Computed values

W2MoN3 [P-6m2], neutral vacant tungsten site (VW), +2% biaxial strain in the (0001) plane, 24-atom supercell
functional: DFT-PBE
DOS within ~0.4 eV of EF: 0.465 states/eV per atom

HfNbS4 [P-3m1], substitutional nitrogen on the sulfur site (NS) (next to 3 Hf), doped with 25% nitrogen
functional: r2SCAN+D3(BJ)
unit-cell parameter a: 3.347 angstrom
lattice parameter c: 10.96 angstrom
doped-site bond distance d_avg, averaged over the 3 nearest neighbours: 2.066 angstrom
relative change in mean atomic volume: -14.64 %

aluminum tantalate [P2/c], neutral antisite tantalum on the aluminum sublattice (TaAl), relative to the pure elements, supercell of 24 atoms
functional: MACE-MPA-0 (machine-learned potential)
formation enthalpy: 1.6 eV

thorium germanate [I41/amd], substitutional lanthanum on the thorium site (LaTh), substituted fraction x = 1/6
functional: DFT-PBEsol
remark: doubtful
ΔE_sub: 3.7 eV

ordered MgS0.25Se0.75 [R3m], neutral vacant magnesium site (VMg) (site 2 of 4), relative to the pure elements, supercell of 32 atoms
functional: DFT (LDA)
formation enthalpy: 5.4 eV

rutile germania, (110) surface, 12.5 Å thick
functional: DFT-r2SCAN
IP: 8.3 eV

YAs, (001) film, about 12 Å thick, with Lu for the outermost Y
functional: DFT-PBE
average nearest-neighbour interatomic distance: 2.846 angstrom
separation of the outermost nuclei along the surface normal: 8.858 angstrom
separation between a replacement atom and the closest atom in the rest of the thin film: 2.775 angstrom

SnSi5 [Imm2], (010) surface, slab thickness 11.9 Å, H-passivated
functional: HSE06@PBE
calculated smallest valence-to-conduction band gap at the same k-point: 1.233 eV

PdNiAl3 [P3m1], (11-20) surface, 8.1 Å thick
functional: DFT (LDA)
DOS within ~0.2 eV of EF: 0.387 states/eV per atom

Cu2WS4 [P-42m], sheet, 4 layers
functional: DFT-HSE06
EA: 4.2 eV

AuAgIn [F-43m], (110) surface, 9.0 Å film
functional: DFT-PBEsol
surface formation energy: 0.8 J m-2

ScAlCl6 [R-3], Hg substituting for Al, 1 in 4
functional: DFT-PBEsol
calculated widest DOS gap near the Fermi level EF: 2.471 eV
calculated ε(lowest unoccupied) − ε(highest occupied): 0.000 eV

InPS4 [I-4], substitutional silicon on the phosphorus site (SiP), substituted fraction x = 1/5
functional: DFT-PBEsol
remark: doubtful: it includes the strain energy of another functional's geometry
ΔE_sub: 0.1 eV

boron arsenide [P63/mmc], two-dimensional (2D) nanosheet, 1L
functional: rev-vdW-DF2
cleavage energy: 0.3 J m-2

RbAuIBr2 [P-1], neutral antisite gold on the iodine sublattice (AuI), relative to the pure elements, supercell of 30 atoms
functional: DFT-r2SCAN
formation enthalpy: 1.5 eV

Ga3P2As [Imm2], neutral Ga-on-As antisite, 30-atom cell
functional: rSCAN
remark: doubtful: the moment doesn't fit the electron count, so bands are partly filled on this k-mesh
total spin magnetic moment of the cell: 0.967 μB
highest spin moment of any atom: 0.117 μB

La3TeS2 [I4/mmm]
functional: DFT-r2SCAN
remark: doubtful: the cell and its end members may not have kept one structure
enthalpy of mixing ΔH_mix from the Fm-3m end members LaTe and LaS: 98.70 meV per atom

Hf2ZrNbO8 [C222]
functional: DFT-PBE
volume: 14 Å³ per atom

TaWS4 [Pmma], two-dimensional (2D) nanosheet, number of layers: 2
functional: LDA (VWN)
DOS within ~0.2 eV of EF: 0.436 states/eV per atom

Fe4Ni [I4/m], (110) surface, 8.9 Å thick
functional: DFT-PBEsol
vacuum work function: 4.2 eV

Zr2TaTiSi8 [C222]
functional: RPBE
remark: doubtful: it includes the strain energy of another functional's geometry
enthalpy of mixing ΔH_mix from the F222 end members ZrTiSi4 and ZrTaSi4: -5.484 meV per atom

GaSc2AlO6 [R3]
functional: DFT-PBEsol
remark: doubtful
directional harmonic mean hole mass ⟨1/mh*⟩⁻¹: 1.062 m_e

ordered Zr0.5Ti0.5Si [Pmn21], substitutional aluminum on the silicon site (AlSi) (next to 2 Si, 3 Ti and 4 Zr), substituted fraction x = 1/16
functional: DFT-r2SCAN
DOS within ~0.4 eV of EF: 0.366 states/eV per atom

alpha-hafnium, scandium substitutional (ScHf), substituted fraction x = 1/36
functional: SCAN
remark: doubtful: it includes the strain energy of another functional's geometry
ΔE_sub: -0.1 eV

WMo5 [P2/m]
functional: DFT-PBEsol
unit-cell parameter a: 2.715 angstrom
lattice parameter b: 4.438 angstrom
lattice parameter c: 7.668 angstrom
angle β between the conventional lattice vectors a and c: 90.07 °

Cs2PtC2 [P-3m1], (11-20) surface, 11.2 Å thick
functional: DFT-r2SCAN
remark: doubtful: it includes the strain energy of another functional's geometry
surface formation energy: 0.3 J m-2

CsCNS [Pnma], (100) surface, 12.3 Å thick
functional: DFT (LDA)
IP: 5.5 eV

silica [I41/amd], (100) surface, 7.0 Å thick
functional: DFT-PBEsol
EA: 2.9 eV
measured: SiO2 (phase not stated): electron affinity 0.9 eV

MoNbTe4 [P-6m2], substitutional aluminum on the molybdenum site (AlMo), substituted fraction x = 1/4
functional: DFT (LDA)
DOS within ~0.4 eV of EF: 0.736 states/eV per atom

Sc4Ir7Si6 [Im-3m], neutral vacant iridium site (VIr) (6-fold site), relative to the pure elements, supercell of 34 atoms
functional: DFT-PBEsol
formation enthalpy: 5.5 eV

metacinnabar (mercury sulfide), (110) surface, 4.2 Å thick
functional: DFT-PBEsol
surface formation energy: 0.2 J m-2

WSSe, neutral W vacancy in a sheet, 36-atom cell
functional: DFT-HSE06
remark: doubtful
IP: 5.9 eV